crystal  symmetry  case  experiment  functional  remark  result
YTi2Ru3  P4/mmm  -  -  DFT-r2SCAN  -  cell volume per atom 16.1 Å^3/atom
Ti2C  -  film with its surfaces parallel to the (100) planes, around 10 angstroms thick, outermost titanium swapped out for tantalum  -  DFT-r2SCAN  -  calculated energy band gap 0.00 eV
Zr2HfSTe5  Cm, No. 8  2D sheet, 2-layer-thick film  -  HSE03  -  E_vac − EF 4.94 eV
Al2Cu3CoHf2  P3m1, No. 156  point defect Ni_Cu (next to 3 Al, 3 Co, 1 Cu and 4 Hf), 1 of 12 replaced  -  DFT-PBEsol  -  ΔE_sub -0.67 eV
BaBi2O6  P-31m  (10-11) surface, 11.1 Å film  -  DFT-PBEsol  -  electron affinity (EA) 5.64 eV
Bi2Sb4S4Te5  -  point defect Ge_Bi (next to 2 S and 4 Te) in a sheet, 1 of 4 replaced  -  DFT-r2SCAN  doubtful  electron affinity (EA) 5.13 eV
Sn2CdZnO6  R3, No. 146  -  -  DFT-PBEsol  -  B0 174 GPa
Au2SiO3  Cc, No. 9  -  -  M05  -  median energy of optical excitations 8.815 eV
VK2Cl3F  Immm, No. 71  (010) slab, 7.3 Å slab  -  DFT-HSE06  not the ground state  magnetic moment 0.43 μB per atom
WMoY5S12  C2, No. 5  -  -  DFT (LDA)  doubtful: it includes the strain energy of another functional's geometry  mixing energy relative to Y5Mo2S12 and Y5W2S12 in the C2/m structure 0.086 meV per atom
AgY2  P-62m, No. 189  -  -  PET-OMat-S (machine-learned potential)  -  cell volume per atom 27.6 Å^3/atom
HfZrSbAs  P63mc  Nb substituting for Zr, 1 in 8  -  DFT-HSE06  -  near-Fermi-level density of states (DOS, window half-width ≈ 0.4 eV) 0.234 states/eV per atom
NiMoB2  P2_1/m, No. 11  (010) slab, 7.6 Å slab  -  DFT-HSE06  -  near-Fermi-level density of states (DOS, window half-width ≈ 0.2 eV) 0.270 states/eV per atom
Pd4Ca3SrP4  Pmm2, No. 25  -  -  DFT (LDA)  doubtful: it includes the strain energy of another functional's geometry  formation enthalpy -1.07 eV/atom
Ag2Pd6B  Fm-3m, No. 225  -  -  DFT-r2SCAN  -  near-Fermi-level density of states (DOS, window half-width ≈ 0.2 eV) 0.348 states/eV per atom
AgAt  F-43m  (110) surface, 7.0 Å film  -  HISS  -  electron affinity (EA) 3.61 eV
InCu2Hf  -  film with its surfaces parallel to the (110) planes, thickness ≈ 9 Å  -  DFT-HSE06  -  near-Fermi-level density of states (DOS, window half-width ≈ 0.2 eV) 0.317 states/eV per atom
Ga3BN3P  P3m1  -  -  WC  -  calculated energy band gap 0.43 eV
Pd4Zr3SbPAs2  Fmm2, No. 42  -  -  DFT-HSE06  -  calculated energy band gap 0.56 eV
Zr2NiCu  P21/m  (100) surface, 9.9 Å film  -  DFT-r2SCAN  -  E_vac − EF 3.87 eV
MnTaTi4  C2/m, No. 12  (010) slab, 6.6 Å slab  -  DFT-PBEsol  -  calculated energy band gap 0.00 eV
Cu4Co7Ru3  P3m1, No. 156  -  -  DFT-PBEsol  -  near-Fermi-level density of states (DOS, window half-width ≈ 0.4 eV) 0.951 states/eV per atom; spin polarization near EF -29.26 %; largest atomic spin magnetic moment 1.675 Bohr magnetons
Al3CoTa2  P6_3/mmc, No. 194  (10-10) slab, 4.4 Å slab  -  DFT-PBEsol  -  average nearest-neighbor distance 2.488 Å; film thickness (nucleus to nucleus) 2.927 Å; shortest interatomic distance 2.432 Å
Ru5Si3  P6_3/mcm, No. 193  point defect Ru_Si^0, 32-atom supercell, Si-rich conditions  -  DFT-PBEsol  -  formation energy E_f 4.17 eV
alpha′-InAg3  Pm-3m, No. 221  point defect Zn_Ag, 1 of 24 replaced  -  DFT-r2SCAN  -  average distance from the dopant site to its 12 nearest neighbors 2.932 Å; atomic volume change ΔΩ/Ω0 -0.384 %
Mn3Ga4  R-3m  neutral Ga-on-Mn antisite (11-fold site), 28-atom cell  -  HISS  -  near-Fermi-level density of states (DOS, window half-width ≈ 0.4 eV) 0.279 states/eV per atom; spin polarization near EF -17.50 %; net magnetic moment of the simulation cell (spin only) 39.31 Bohr magnetons; largest atomic spin magnetic moment 3.876 Bohr magnetons
RhNb4Ti4  I4/mmm, No. 139  vanadium-for-Nb substitution, 1 of 12 replaced  -  DFT-PBEsol  -  ΔE_sub 0.12 eV
MoTiZr2C4  R3m, No. 160  point defect C_i^0, 32-atom supercell, referenced to the pure elements  -  DFT-HSE06  doubtful: it includes the strain energy of another functional's geometry  formation energy E_f 3.09 eV
Ti3HfC2  P-3m1, No. 164  -  -  PET-OMat-S (machine-learned potential)  -  B0 130 GPa
Li2O  Fm-3m, No. 225  point defect Be_Li, 1 of 32 replaced  undoped Li2O (Fm-3m): band gap = 8.0 eV (single crystal)  CAM-B3LYP  doubtful  calculated maximum gap around the Fermi energy 8.501 eV; net magnetic moment of the simulation cell (spin only) 0.000 Bohr magnetons; largest atomic spin magnetic moment 0.000 Bohr magnetons
HfSn3S5Se3  Pm  sheet, 2 layers  -  HISS  -  calculated energy band gap 1.34 eV
InGeS3  -  2D sheet  -  HISS  -  VBM depth below vacuum 7.26 eV